First-principles data

Calculations on WZ indium phosphide with PW91 yield an elastic constant C33 of 120.2 GPa and an elastic constant C44 of 26.21 GPa.
Calculations on SnO (tin monoxide) [P4/nmm] (on the lattice of PbO) with rev-vdW-DF2 yield an elastic constant C33 of 11.48 GPa, an elastic constant C44 of 14.33 GPa and a Poisson's ratio (Hill average) of 0.129.